First-principles data

At the GLLB-SC level, BeO (space group P42/mnm) shows a theoretical minimum direct band gap of 10.95 eV. Measurements on BeO (wurtzite, P63mc) find a band gap of 10.5 eV (approximate value).